Calculated properties

formula & space group & case & method & calculated lowest direct band-gap energy E$_{dir}$ [eV] \\
\hline
SiCl4 & I-43m & at 1 GPa & r²SCAN0 & 8.602 \\